Computed values

We ran r²SCAN+U on BaYFeO₄ [Pnma] and found that its magnetic moment is 0.0 μB per atom. We ran r²SCAN+U on CsNi(SeO4)2 [R-3] and found that its magnetic moment is 0.0 μB per atom. When CrFe₂Ir₉ [P4/mmm] is calculated with r²SCAN, the magnetic moment is 0.0 μB per atom. When ScNbGe [P4/nmm] is calculated with r²SCAN, the magnetic moment is 0.2 μB per atom. We ran r²SCAN+U on RbUV₂O₈ [P3̄m1] and found that its magnetic moment is 0.1 μB per atom. When UAmS₃ [Pnma] is calculated with r²SCAN, the magnetic moment is 1.8 μB per atom. We ran r²SCAN+rVV10 on K₃Ca₂UTe₆ [C2/m] and found that its magnetic moment is 0.0 μB per atom. We ran r²SCAN on K₃Zn₂F₉ [P3̄m1] and found that its magnetic moment is 0.1 μB per atom.